Calculated properties

* Se₂Sn, two-dimensional crystal: PBE conduction band minimum below the vacuum level 5.25 eV
* CoCl2, sheet, +1.2% biaxial strain in its plane: r2SCAN conduction band minimum below the vacuum level 5.38 eV
* WTeSe, sheet: HSE06 conduction band minimum below the vacuum level 3.49 eV
* MoSTe, two-dimensional crystal, +2% uniaxial strain along a shortest lattice vector, other dimensions held: PBE (remark: doubtful) conduction band minimum below the vacuum level 4.96 eV
* AgBP₂S₆, two-dimensional crystal: PBE0@PBE conduction band minimum below the vacuum level 3.79 eV
* GeSb₂Te₄, two-dimensional crystal, +2% uniaxial strain along a shortest lattice vector, other dimensions held: PBEsol+SOC conduction band minimum below the vacuum level 4.59 eV
* As₃BiSe₂Te₄, two-dimensional crystal, on the lattice of BiSb3Se2Te4: HSE06 (remark: doubtful) conduction band minimum below the vacuum level 4.95 eV
* SnZnSe2, sheet: PBEsol (remark: doubtful) conduction band minimum below the vacuum level 4.09 eV
* HfS₂, two-dimensional crystal: PW91 conduction band minimum below the vacuum level 5.16 eV
* OTl₂, two-dimensional crystal, +3% biaxial strain in its plane: PBE+SOC conduction band minimum below the vacuum level 3.42 eV
* I₃In, two-dimensional crystal: PBEsol conduction band minimum below the vacuum level 4.47 eV
* CdSe, two-dimensional crystal: HSE06 conduction band minimum below the vacuum level 4.34 eV
* S₄SnZr, two-dimensional crystal, +1% biaxial strain in its plane: WC conduction band minimum below the vacuum level 6.32 eV
* Hf₃S₁₀Zr₂, two-dimensional crystal: RPBE conduction band minimum below the vacuum level 5.13 eV
* BGeTe, two-dimensional crystal: MS2 conduction band minimum below the vacuum level 3.52 eV
* CdGeBr6, sheet: WC conduction band minimum below the vacuum level 5.35 eV
* MoS₃, two-dimensional crystal, +1% biaxial strain in its plane: LDA conduction band minimum below the vacuum level 5.75 eV
* SeSn, two-dimensional crystal, +3% biaxial strain in its plane: r2SCAN (remark: doubtful: it relaxed to a cell whose proportions differ from the given one's by over 8%) conduction band minimum below the vacuum level 3.32 eV
* BiSbSe₃, two-dimensional crystal, +1.2% biaxial strain in its plane: r2SCAN (remark: doubtful) conduction band minimum below the vacuum level 5.21 eV
* GeSnS2Se2, sheet: BLYP conduction band minimum below the vacuum level 5.47 eV
* Ge₂SSe, two-dimensional crystal, +1% biaxial strain in its plane: PBE (remark: doubtful: it relaxed to a cell whose proportions differ from the given one's by over 8%) conduction band minimum below the vacuum level 3.24 eV
* WMo2S4TeSe, sheet, +3% biaxial strain in its plane: PBE (remark: doubtful) conduction band minimum below the vacuum level 4.04 eV
* GaTe, two-dimensional crystal: HSE06 conduction band minimum below the vacuum level 3.50 eV
* AsN₂Sb, two-dimensional crystal, +2.25% biaxial strain in its plane: revPBE conduction band minimum below the vacuum level 2.96 eV